Crystal & Symmetry & Case & Functional & Remark & Result \\
\hline
CuAuSn6Bi2 & C2 & - & r2SCAN+rVV10 & - & formation energy 0.07 eV atom⁻¹ \\
FeTeSe & Pmn21 & - & GW (G0W0 from PBE) & - & calculated E_gap 0.62 eV \\
InGaAsP & Pmm2 & - & DFT (PBE) & - & formation energy -0.28 eV atom⁻¹ \\
Cu2CoO2F & P-3m1 & - & r2SCAN meta-GGA & - & maximum site-projected spin moment 2.740 μ_B \\
IrCo3GeSi3 & R3 & at 5 GPa & DFT (PBEsol) & - & mean atomic volume 11.4 Å³ per atom \\
Si3Ge5 & P-43m & - & GFN1-xTB (tight binding) & - & mean atomic volume 23.4 Å³ per atom \\
ScTiN2 & P4mm & - & PET-OMat-S (machine-learned potential) & - & formation energy -1.85 eV atom⁻¹ \\
ThCr2Si2-type LaCo2P2 & - & spins alternating (100) planes & AM05 & - & mean atomic volume 15.3 Å³ per atom \\
HfZrS2Se2 & P3m1 & -1.2% biaxial strain in the (0001) plane & PET-MAD-S 1.6+D3(BJ) (machine-learned potential) & - & total energy per atom referenced to zero strain 3.211 meV per atom; direction-averaged in-plane stress σ_ip (positive for tension) -1.821 GPa \\
I2O5 & P21/c & -1.5% biaxial strain in the (010) plane & DFT (PBEsol) & - & CBM effective mass 0.77 m₀ \\
Li2TaNbO6 & R3 & R3 order with 40% unlike pairs & DFT-LDA & - & volumetric mass density 5.968 g/cm³; average nearest-neighbor distance 1.895 Å; a-axis lattice constant 5.131 Å; lattice constant c 28.10 Å \\
MnPtNi2 & R-3m & - & DFT (PBEsol) & not the ground state & volumetric mass density 12.44 g/cm³; average nearest-neighbor distance 2.485 Å; a-axis lattice constant 2.638 Å; lattice constant c 24.42 Å; ⟨d_NN⟩ (Mn site, 12-fold coordination) 2.536 Å \\
MgZnHgTe3 & Imm2 & - & DFT (PBEsol) & - & hole conductivity effective mass (directional harmonic mean) 0.178 m₀ \\
Ca2ScTaO6 & I4/m & - & DFT (PBE) & doubtful & CBM effective mass 0.91 m₀ \\
CrAl5 & P6322 & -1.5% biaxial strain in the (0001) plane & SCAN & - & DOS within ~0.4 eV of E_F 0.283 states/eV per atom \\
In4AuAlAs5P & Cm & - & DFT (PBE) & - & ⟨d_NN⟩ (Au site, 4-fold coordination) 2.535 Å \\
ZnTiWO6 & Cm & +2% uniaxial strain along [100], other dimensions held & DFT-LDA & doubtful & hole conductivity effective mass (directional harmonic mean) 1.947 m₀ \\
ZrTiSn2 & Pmn21 & -2.25% biaxial strain in the (010) plane & r2SCAN meta-GGA & doubtful & DOS within ~0.2 eV of E_F 0.365 states/eV per atom \\
NaMgVF6 & P-31c & - & PBE+U & - & formation energy -3.37 eV atom⁻¹ \\
ZrSnSe4 & - & sheet & DFT-LDA & - & DOS within ~0.2 eV of E_F 0.227 states/eV per atom \\
CaCdZnS3 & P3m1 & -2% biaxial strain in the (0001) plane & HSE06 hybrid DFT & - & calculated minimum direct band gap 2.424 eV \\
Bi4PO4Br & C2/m & - & PBE+D3(BJ) & - & formation energy -0.81 eV atom⁻¹ \\
pyrochlore cadmium pyroantimonate & - & - & DFT (PBE) & doubtful: it includes the strain energy of another functional's geometry & formation energy -1.32 eV atom⁻¹ \\
lithium hydroxide & P4/nmm & - & HSE06@PBE & - & calculated minimum direct band gap 6.121 eV \\
Cu4In3GaO8 & P2/m & at 6 GPa & DFT (PBEsol) & - & a-axis lattice constant 5.491 Å; b 3.158 Å; lattice constant c 11.49 Å; volumetric mass density 6.639 g/cm³; average nearest-neighbor distance 1.885 Å; shortest Ga–neighbor distance in the first coordination shell 1.971 Å \\
Ga2GeSiO7 & Cm & - & r2SCAN+D3(BJ)-ATM & - & mean atomic volume 10.9 Å³ per atom \\
BaPbSn2O6 & P4/mmm & -1.6% uniaxial strain along [110] & r2SCAN meta-GGA & - & mean transverse normal strain 0.419 % \\
MoRu & P4/mmm & - & PET-OMat-S (machine-learned potential) & - & minimum optical phonon frequency ω_min at the Γ point (imaginary modes negative) 132.1 1/cm \\
Co3Fe & Pm-3m & - & DFT (PBEsol) & - & magnetization M 1.86 μB per atom \\
CoCu3 & P63/mmc & - & DFT (PBEsol) & - & formation energy 0.19 eV atom⁻¹ \\
LaAsSe3 & P21/m & - & PET-MAD-S 1.6 (machine-learned potential) & - & minimum optical phonon frequency ω_min at the Γ point (imaginary modes negative) 22.47 1/cm \\
Ca2NiWO6 & P21/c & - & PBE+U & - & magnetization M 0.20 μB per atom \\